Computed values

Crystal; Functional; Si 2p XPS shift of the left-hand atom [eV]; Shift in 2p binding energy of the Si atom on the right [eV]
H3C–Si–CH2–Si–CH3 dimers at +2% strain; Quantum ESPRESSO (PBE, equivalent core); 0.46; 0.47
+1.5% strained surface of H2N–Si(CH2)–CH2–Si–H dimers; Quantum ESPRESSO (PBE, equivalent core); 0.89; 0.59
dimerized H2N–Si(O)(O)–Si–H surface strained by −0.5%; Quantum ESPRESSO (PBE, equivalent core); 2.87; 0.45
−0.5%-strained surface of H2N–Si–Si–H dimers; Quantum ESPRESSO (PBE, equivalent core); 0.71; 0.27